First-principles data

| compound | system | theory | remark | classical activation energy for hole capture at charge -3, from the CC diagram [eV] |
|---|---|---|---|---|
| gallium nitride (GaN) | vacancy–iron complex (VGa–FeGa), net spin 6 μB at charge -2 and 5 μB at charge -3, in a metastable form at charge -3 | HISS | the spin is unsure; from an extrapolated curve; such barriers missed their lab check, and real ones can be far lower | 1.58 |